DFT results

formula	space group	case	method	result	expt.
ordered CdSe0.5Te0.5	P3m1	-	DFT (PBE)	bulk modulus 38 GPa	-
In3GaTe4	P3m1	-2% biaxial strain in the (0001) plane	TASK	theoretical lowest direct band-gap energy E_dir 1.575 eV	-
zinc blende indium arsenide	F-43m	-	revPBE	ΔH_f -0.27 eV per atom	formation enthalpy = -0.3 eV/atom
B1 In1 N2	P3m1	under an applied pressure of 6 GPa	DFT-LDA	mean atomic volume 9.8 Å³ per atom	-